DFT results

We ran PBEsol on Rh7Co in Fm-3m (remark: not the ground state) and found that its bulk modulus is 279 GPa. When orthorhombic Mg₄Co in Ibam, orthorhombic is calculated with EAM (force field) (remark: doubtful: it relaxed to a cell whose proportions differ from the given one's by over 8%), the bulk modulus is 44 GPa. We ran HSE06 on trigonal Be₃Cd₃SeTe₅ in P3m1, trigonal (in the Be₃Zn₃SeTe₅ lattice) and found that its calculated min. direct gap is 1.750 eV and its m_h* (harmonic average over directions) is 0.413 m₀. We ran DD-PBE0 on trigonal ordered In₀.₂₅Al₀.₇₅As₀.₅P₀.₅ in P3m1, trigonal (-0.5% [112̄0] uniaxial strain) and found that its calculated bandgap is 2.08 eV. We ran PBEsol+D3 on tetragonal BaZnGa₂Ge in I4̄m2, tetragonal and found that its electronic density of states near the Fermi level (within about 0.2 eV) is 0.300 states/eV per atom. We ran PBEsol+SOC on tetragonal PdPtNiGa in P4/nmm, tetragonal and found that its calculated bandgap is 0.00 eV. When Hf2SnS4Se2 in P3m1 is calculated with HSE12s, the calculated bandgap is 1.30 eV. We ran r²SCAN on BiTaS4 in Pnna and found that its onset energy of strong light absorption (abs. coeff. 10/μm) is 1.222 eV, its 589 nm reflectivity is 50.15 %, its real refractive index (589 nm) is 4.265, its imaginary part of the refractive index at 589 nm is 2.551, its real refractive index (193 nm) is 1.598 and its imaginary part of the refractive index at 193 nm is 1.697.